Relaxed structures from a DFT study of interstitial H at the Ga core of the 30° Shockley partial in GaP (F-43m)

They can include metastable forms and reference structures, such as a clean host or a free molecule. Learned potentials proposed many of the starting structures, and made any amorphous part.

The defect in the dipole's cell (Ga288HP288, charge -1), relaxed in r2SCAN:
577
Lattice="20.6184 -18.908 0.9328 19.5518 18.908 -0.8187 0 0 15.4207" pbc="T T T"
P 12.012 9.033 -0.348
Ga 27.625 9.837 -0.269
P 16.531 5.889 -0.18
Ga 25.438 6.682 -0.196
P 18.739 9.031 -0.157
P 25.414 9.034 -0.197
Ga 14.255 9.812 -0.227
P 14.281 12.182 -0.2
Ga 23.283 3.535 -0.094
P 23.224 5.891 -0.145
Ga 18.759 6.671 -0.146
Ga 20.966 9.817 -0.149
P 20.971 12.176 -0.113
Ga 16.524 12.962 -0.125
Ga 23.196 12.966 -0.137
P 23.218 15.322 -0.062
Ga 14.612 0.377 0.031
Ga 21.199 0.386 0.042
P 16.579 15.326 -0.039
Ga 18.821 16.128 -0.011
P 12.455 -0.452 0.074
Ga 25.821 -2.753 0.226
Ga 12.493 -2.81 0.26
Ga 10.326 -6.061 0.45
P 30.423 -3.461 0.382
Ga 30.407 -5.855 0.478
P 10.349 -3.754 0.455
P 8.074 -6.735 0.58
Ga 5.88 -2.781 0.704
Ga 32.692 -2.746 0.811
P 5.921 -0.413 0.884
Ga 3.768 0.41 0.952
P 39.588 -0.41 1.073
Ga 37.404 0.4 1.128
P 32.917 -0.385 1.195
P 4.059 2.765 1.168
Ga 6.345 3.508 1.247
P 6.388 5.883 1.33
Ga 33.192 3.622 1.428
P 33.206 5.962 1.482
Ga 8.643 6.642 1.496
P 9.217 -0.622 1.627
P 10.986 2.678 1.614
P 30.961 2.933 1.583
Ga 28.758 6.731 1.616
P 28.749 9.07 1.637
Ga 10.892 9.844 1.555
Ga 13.21 3.511 1.722
P 13.16 5.881 1.652
P 26.558 5.906 1.726
Ga 15.395 6.668 1.733
P 15.384 9.034 1.714
Ga 24.303 9.821 1.739
Ga 30.923 0.638 1.802
P 17.729 2.745 1.831
P 24.403 2.748 1.84
Ga 19.945 3.532 1.844
Ga 26.603 3.551 1.769
P 19.886 5.89 1.789
Ga 22.106 6.676 1.782
P 22.081 9.033 1.774
Ga 17.619 9.816 1.768
P 17.634 12.178 1.803
P 24.302 12.174 1.772
Ga 19.867 12.967 1.824
P 28.875 -0.408 1.863
Ga 24.534 0.391 1.942
P 19.909 15.327 1.904
Ga 22.137 16.131 1.888
P 15.691 -0.408 1.992
P 22.327 -0.404 1.981
Ga 11.32 0.343 1.954
Ga 17.881 0.389 1.97
P 18 -16.14 2.124
Ga 20.23 -15.342 2.097
P 20.237 -3.544 2.109
Ga 15.788 -2.765 2.116
Ga 22.457 -2.761 2.111
P 20.294 -12.981 2.168
Ga 15.874 -12.174 2.222
Ga 22.529 -12.197 2.182
P 15.871 -9.823 2.249
P 22.55 -9.833 2.205
Ga 18.093 -9.041 2.205
P 18.071 -6.685 2.19
P 24.779 -6.692 2.221
Ga 13.625 -5.927 2.249
Ga 20.292 -5.903 2.173
P 13.594 -3.575 2.194
P 26.973 -3.54 2.198
Ga 29.209 -2.738 2.238
Ga 24.788 -9.058 2.252
Ga 27.015 -5.907 2.289
Ga 9.215 -2.901 2.324
P 29.278 -9.876 2.388
Ga 11.433 -9.097 2.36
P 11.431 -6.767 2.374
P 31.531 -6.676 2.442
Ga 6.968 -5.942 2.524
P 6.981 -3.598 2.585
Ga 33.783 -5.925 2.651
P 33.832 -3.555 2.735
Ga 36.099 -2.781 2.83
Ga 7.238 0.328 2.752
P 2.676 -0.408 2.855
Ga 0.501 0.404 2.912
P 36.296 -0.415 3.042
Ga 34.115 0.396 3.143
P 7.514 2.679 3.162
P 34.241 2.77 3.33
Ga 32.1 6.737 3.434
H 30.968 0.626 3.483
Ga 9.794 3.425 3.482
Ga 29.872 3.678 3.549
P 9.776 5.826 3.45
P 29.866 6.004 3.543
P 12.015 9.038 3.508
Ga 12.011 6.653 3.554
Ga 14.257 9.82 3.63
Ga 27.632 9.845 3.579
P 14.364 2.739 3.69
P 27.718 2.767 3.698
Ga 16.587 3.529 3.738
P 16.532 5.891 3.676
P 23.227 5.893 3.709
Ga 18.76 6.673 3.71
Ga 25.441 6.69 3.658
P 18.742 9.033 3.698
P 25.418 9.043 3.656
Ga 20.97 9.821 3.706
P 14.279 12.191 3.658
P 20.979 12.18 3.739
Ga 16.523 12.967 3.734
Ga 23.205 12.975 3.714
Ga 27.817 0.402 3.816
P 21.071 2.744 3.784
Ga 23.28 3.536 3.76
P 16.576 15.331 3.823
P 23.244 15.331 3.781
Ga 18.821 16.13 3.849
P 12.352 -0.422 3.942
P 18.989 -0.4 3.915
P 25.63 -0.404 3.902
Ga 14.538 0.381 3.884
Ga 21.195 0.387 3.894
P 21.326 -16.138 4.014
Ga 23.575 -15.346 4.032
Ga 19.106 -2.758 4.025
Ga 16.911 -15.342 4.07
P 16.963 -12.98 4.136
P 23.641 -12.982 4.109
Ga 19.19 -12.193 4.105
P 19.203 -9.832 4.13
Ga 21.431 -9.05 4.13
P 21.415 -6.689 4.109
Ga 16.948 -5.9 4.117
Ga 23.645 -5.91 4.134
P 16.895 -3.544 4.058
P 23.592 -3.549 4.061
Ga 12.456 -2.779 4.102
Ga 25.82 -2.76 4.094
Ga 25.892 -12.22 4.179
P 25.917 -9.845 4.191
Ga 14.757 -9.04 4.187
P 14.734 -6.69 4.179
P 28.169 -6.677 4.242
P 30.433 -3.457 4.245
P 12.541 -9.83 4.284
Ga 28.161 -9.062 4.291
Ga 10.302 -5.952 4.286
Ga 30.411 -5.856 4.335
P 10.28 -3.617 4.275
P 8.078 -6.72 4.428
Ga 5.914 -2.76 4.55
Ga 32.72 -2.762 4.672
P 6.028 -0.399 4.676
Ga 3.847 0.393 4.756
P 39.575 -0.408 4.946
Ga 37.379 0.398 5.007
P 4.078 2.756 5.01
P 33.052 -0.425 5.093
Ga 6.363 3.49 5.084
Ga 31.009 0.635 5.161
P 6.397 5.874 5.172
Ga 33.207 3.63 5.29
P 33.212 5.969 5.34
Ga 8.647 6.643 5.344
Ga 10.893 9.846 5.411
P 9.081 -0.55 5.539
P 10.978 2.687 5.48
P 30.989 2.924 5.461
P 13.16 5.884 5.509
Ga 28.754 6.751 5.491
P 28.743 9.092 5.498
Ga 13.197 3.514 5.582
Ga 26.595 3.558 5.622
P 19.885 5.889 5.645
P 26.556 5.915 5.581
Ga 15.395 6.67 5.588
Ga 22.106 6.676 5.637
P 15.387 9.036 5.567
P 22.082 9.033 5.629
Ga 17.623 9.817 5.622
Ga 24.303 9.824 5.594
P 24.301 12.176 5.626
P 17.722 2.746 5.689
P 24.396 2.75 5.694
Ga 19.942 3.529 5.701
P 17.643 12.18 5.656
Ga 19.877 12.971 5.676
Ga 22.166 16.136 5.736
P 15.636 -0.398 5.85
P 22.308 -0.406 5.836
P 29.005 -0.373 5.762
Ga 11.165 0.334 5.844
Ga 17.845 0.388 5.823
Ga 24.505 0.392 5.811
P 19.931 15.331 5.754
P 17.996 -16.142 5.983
Ga 20.229 -15.345 5.953
P 20.295 -12.983 6.024
Ga 22.531 -12.197 6.038
P 18.068 -6.684 6.045
Ga 20.29 -5.903 6.029
P 13.554 -3.546 6.049
P 20.231 -3.545 5.965
Ga 15.758 -2.755 5.973
Ga 22.45 -2.763 5.967
Ga 15.878 -12.169 6.08
P 15.872 -9.818 6.105
P 22.553 -9.833 6.06
Ga 24.791 -9.055 6.105
Ga 18.093 -9.039 6.061
P 24.785 -6.688 6.075
Ga 13.604 -5.899 6.106
Ga 27.023 -5.9 6.145
P 26.99 -3.528 6.055
Ga 29.231 -2.723 6.109
P 29.28 -9.876 6.242
Ga 11.413 -9.036 6.218
P 11.391 -6.687 6.229
Ga 9.167 -2.755 6.206
P 31.53 -6.675 6.301
Ga 6.965 -5.934 6.375
P 6.978 -3.598 6.438
Ga 33.782 -5.922 6.517
P 33.826 -3.554 6.615
Ga 7.265 0.358 6.637
Ga 36.091 -2.775 6.695
P 2.757 -0.403 6.691
Ga 0.563 0.399 6.754
P 36.271 -0.409 6.931
P 7.491 2.713 7.032
Ga 34.082 0.425 7.068
P 34.243 2.788 7.2
Ga 9.772 3.445 7.331
P 9.773 5.84 7.308
Ga 32.092 6.742 7.285
Ga 29.869 3.632 7.42
P 29.87 5.976 7.394
Ga 12.01 6.655 7.411
P 12.017 9.039 7.365
Ga 27.627 9.866 7.437
P 14.352 2.74 7.548
P 27.7 2.78 7.549
P 16.529 5.89 7.532
Ga 25.439 6.692 7.517
P 25.417 9.047 7.513
Ga 14.26 9.816 7.485
P 14.287 12.185 7.512
P 21.069 2.744 7.64
Ga 16.578 3.527 7.596
Ga 23.281 3.538 7.618
P 23.225 5.895 7.565
Ga 18.758 6.673 7.565
P 18.742 9.034 7.553
Ga 20.97 9.823 7.561
P 20.983 12.183 7.596
Ga 16.531 12.965 7.585
Ga 23.21 12.978 7.571
P 23.251 15.336 7.644
P 25.646 -0.398 7.734
Ga 21.182 0.386 7.747
Ga 27.84 0.43 7.658
P 16.592 15.326 7.67
Ga 18.838 16.129 7.697
P 12.279 -0.41 7.823
P 18.975 -0.401 7.761
Ga 14.483 0.383 7.764
P 21.341 -16.141 7.863
Ga 23.589 -15.353 7.875
Ga 16.914 -15.339 7.932
P 16.883 -3.543 7.905
P 23.594 -3.547 7.911
Ga 19.096 -2.758 7.877
Ga 25.821 -2.754 7.945
P 16.966 -12.978 7.993
P 23.648 -12.988 7.96
Ga 19.192 -12.193 7.96
Ga 25.897 -12.22 8.021
P 19.206 -9.832 7.983
P 25.918 -9.845 8.041
Ga 14.751 -9.036 8.039
Ga 21.434 -9.05 7.984
P 14.724 -6.683 8.026
P 21.417 -6.689 7.962
Ga 16.941 -5.899 7.968
Ga 23.647 -5.909 7.987
Ga 12.422 -2.759 7.976
P 12.531 -9.818 8.124
Ga 28.161 -9.062 8.145
P 28.168 -6.678 8.099
P 30.428 -3.461 8.11
Ga 10.27 -5.877 8.169
Ga 30.408 -5.853 8.194
P 10.221 -3.525 8.173
P 8.067 -6.701 8.289
Ga 5.93 -2.774 8.408
Ga 32.697 -2.708 8.537
P 6.097 -0.411 8.547
Ga 3.901 0.396 8.627
P 39.625 -0.411 8.782
Ga 37.436 0.398 8.839
P 32.863 -0.357 8.937
P 4.08 2.762 8.867
Ga 6.348 3.532 8.938
P 6.391 5.902 9.029
Ga 33.166 3.613 9.155
P 33.204 5.958 9.187
Ga 8.646 6.651 9.203
P 10.95 2.683 9.33
P 30.954 2.893 9.325
Ga 28.752 6.756 9.328
P 28.742 9.095 9.344
Ga 10.895 9.848 9.267
Ga 13.182 3.501 9.441
P 13.154 5.875 9.367
P 26.557 5.913 9.436
Ga 15.389 6.664 9.445
P 15.385 9.032 9.424
P 17.719 2.744 9.543
P 24.401 2.75 9.549
Ga 26.603 3.554 9.494
P 19.883 5.889 9.5
Ga 22.104 6.677 9.493
P 22.082 9.034 9.485
Ga 17.62 9.816 9.478
Ga 24.302 9.826 9.451
P 17.641 12.18 9.513
P 24.302 12.179 9.487
Ga 19.875 12.971 9.533
P 28.886 -0.393 9.599
Ga 19.939 3.529 9.555
P 19.929 15.333 9.614
Ga 22.166 16.137 9.595
P 15.639 -0.402 9.698
P 22.319 -0.405 9.68
Ga 11.109 0.336 9.745
Ga 17.844 0.386 9.672
Ga 24.522 0.392 9.651
P 18.013 -16.143 9.834
Ga 20.242 -15.346 9.804
P 20.233 -3.546 9.812
Ga 15.754 -2.757 9.825
Ga 22.452 -2.763 9.817
P 20.301 -12.985 9.877
Ga 15.869 -12.175 9.932
Ga 22.535 -12.201 9.889
P 22.553 -9.837 9.914
Ga 18.092 -9.042 9.912
P 18.069 -6.686 9.892
P 24.779 -6.695 9.93
Ga 20.29 -5.904 9.88
P 13.549 -3.549 9.902
P 26.971 -3.541 9.91
Ga 30.936 0.634 9.949
P 15.871 -9.823 9.952
Ga 24.79 -9.061 9.957
Ga 13.603 -5.9 9.958
Ga 27.014 -5.906 10
Ga 29.199 -2.717 9.954
P 29.281 -9.87 10.1
Ga 11.412 -9.035 10.061
P 11.389 -6.686 10.073
P 31.534 -6.674 10.155
Ga 6.967 -5.932 10.244
Ga 9.174 -2.754 10.188
P 6.98 -3.593 10.315
Ga 33.786 -5.919 10.361
P 33.84 -3.553 10.444
Ga 36.107 -2.782 10.538
P 2.768 -0.401 10.549
Ga 7.197 0.378 10.518
Ga 0.566 0.398 10.611
P 36.33 -0.421 10.742
P 9.26 -0.533 10.813
Ga 34.143 0.364 10.835
P 7.455 2.732 10.88
P 34.25 2.753 11.034
Ga 32.095 6.741 11.126
Ga 9.745 3.429 11.183
P 9.766 5.829 11.166
P 29.857 6.029 11.249
P 12.014 9.034 11.22
Ga 29.881 3.709 11.258
Ga 12.003 6.648 11.267
Ga 14.255 9.816 11.34
Ga 27.629 9.846 11.295
P 14.355 2.723 11.403
P 27.725 2.763 11.407
P 16.527 5.886 11.387
P 23.226 5.893 11.419
Ga 18.756 6.67 11.421
Ga 25.439 6.691 11.368
P 18.74 9.031 11.408
P 25.415 9.043 11.368
Ga 20.968 9.82 11.417
P 14.281 12.188 11.366
Ga 16.524 12.965 11.443
Ga 23.204 12.975 11.429
Ga 27.795 0.38 11.536
P 21.07 2.743 11.492
Ga 16.576 3.524 11.451
Ga 23.279 3.535 11.47
P 20.978 12.18 11.453
P 16.581 15.329 11.531
P 23.242 15.333 11.507
P 18.994 -0.402 11.603
P 25.605 -0.406 11.611
Ga 14.535 0.364 11.637
Ga 21.196 0.386 11.592
Ga 18.825 16.13 11.553
P 21.34 -16.141 11.722
Ga 23.586 -15.352 11.734
P 16.895 -3.548 11.75
Ga 19.105 -2.759 11.726
P 12.344 -0.421 11.701
Ga 16.908 -15.346 11.776
P 16.966 -12.983 11.841
P 23.647 -12.986 11.816
Ga 19.191 -12.196 11.811
P 19.203 -9.834 11.836
Ga 21.432 -9.052 11.837
P 21.414 -6.691 11.815
Ga 16.949 -5.902 11.817
Ga 23.644 -5.913 11.842
P 23.588 -3.553 11.767
Ga 12.445 -2.772 11.846
Ga 25.812 -2.758 11.801
Ga 25.893 -12.211 11.882
P 25.917 -9.838 11.9
Ga 14.758 -9.041 11.887
P 14.735 -6.692 11.87
P 30.438 -3.45 11.949
P 12.541 -9.828 11.961
Ga 28.162 -9.057 12.002
P 28.171 -6.673 11.952
Ga 30.411 -5.843 12.043
P 8.074 -6.722 12.149
Ga 10.3 -5.952 12.051
P 10.269 -3.622 12.077
Ga 5.916 -2.769 12.271
Ga 32.728 -2.74 12.373
P 6.038 -0.403 12.434
Ga 31.001 0.631 12.433
Ga 3.855 0.398 12.516
P 39.596 -0.407 12.635
Ga 37.399 0.397 12.701
P 4.067 2.764 12.732
P 33.046 -0.414 12.776
Ga 6.335 3.533 12.798
P 6.386 5.902 12.891
Ga 33.186 3.619 12.975
P 33.211 5.96 13.031
P 30.989 2.876 13.132
Ga 8.642 6.649 13.058
Ga 10.892 9.847 13.12
P 10.931 2.648 13.187
P 13.145 5.857 13.22
Ga 28.748 6.75 13.198
P 28.744 9.084 13.209
Ga 13.177 3.477 13.292
Ga 26.596 3.553 13.317
P 26.553 5.91 13.289
Ga 15.383 6.655 13.298
Ga 22.106 6.674 13.347
P 15.379 9.024 13.278
P 22.079 9.03 13.34
Ga 17.616 9.81 13.333
Ga 24.299 9.816 13.307
P 24.294 12.167 13.343
P 29.059 -0.342 13.438
P 17.731 2.744 13.395
P 24.395 2.749 13.403
Ga 19.947 3.53 13.409
P 19.885 5.889 13.354
P 17.636 12.173 13.367
Ga 19.868 12.966 13.388
P 15.713 -0.413 13.545
P 22.301 -0.408 13.544
Ga 17.897 0.388 13.525
Ga 24.495 0.39 13.517
P 19.915 15.327 13.467
Ga 22.144 16.134 13.451
Ga 11.146 0.305 13.632
P 18.002 -16.142 13.688
Ga 20.233 -15.345 13.659
P 20.296 -12.983 13.732
Ga 22.532 -12.198 13.744
P 18.069 -6.686 13.748
Ga 20.29 -5.905 13.735
P 13.593 -3.578 13.747
P 20.232 -3.547 13.668
Ga 15.788 -2.769 13.679
Ga 22.45 -2.764 13.673
Ga 15.874 -12.174 13.781
P 15.873 -9.823 13.806
P 22.553 -9.833 13.769
Ga 24.791 -9.055 13.816
Ga 18.093 -9.042 13.766
P 24.785 -6.687 13.786
Ga 13.628 -5.928 13.811
P 26.992 -3.523 13.759
Ga 29.225 -2.683 13.791
Ga 11.432 -9.098 13.913
P 11.434 -6.771 13.922
Ga 27.023 -5.894 13.852
P 29.279 -9.872 13.955
P 31.53 -6.674 14.007
Ga 6.959 -5.96 14.095
Ga 9.18 -2.905 14.066
Ga 33.782 -5.924 14.221
P 6.956 -3.619 14.174
P 33.83 -3.556 14.312
Ga 36.092 -2.774 14.4
P 2.709 -0.404 14.409
Ga 7.066 0.378 14.424
Ga 0.526 0.402 14.464
P 36.277 -0.407 14.624
Ga 34.088 0.429 14.715
P 7.456 2.718 14.737
P 9.156 -0.618 14.753
P 34.242 2.79 14.89
Ga 9.759 3.429 15.045
P 9.764 5.826 15.02
Ga 32.1 6.717 14.983
Ga 29.873 3.623 15.064
P 29.873 5.965 15.093
Ga 12.005 6.647 15.119
P 27.703 2.778 15.25
Ga 27.844 0.426 15.307
P 14.37 2.728 15.252
Ga 16.59 3.528 15.301
P 25.649 -0.398 15.438
P 21.073 2.743 15.35
P 19 -0.403 15.477
P 21.329 -16.139 15.579
Ga 16.913 -15.338 15.633
Ga 23.576 -15.345 15.594
P 16.904 -3.552 15.615
P 23.594 -3.546 15.622
Ga 19.112 -2.76 15.587
P 16.964 -12.977 15.699
P 23.641 -12.982 15.674
Ga 19.19 -12.192 15.667
Ga 25.891 -12.217 15.746
P 19.203 -9.831 15.693
Ga 14.759 -9.052 15.746
Ga 21.432 -9.049 15.693
P 14.742 -6.702 15.735
P 21.416 -6.687 15.672
Ga 16.954 -5.907 15.679
Ga 23.646 -5.908 15.697
P 12.545 -9.852 15.832
P 25.915 -9.843 15.758
P 28.167 -6.677 15.808
Ga 28.159 -9.061 15.857
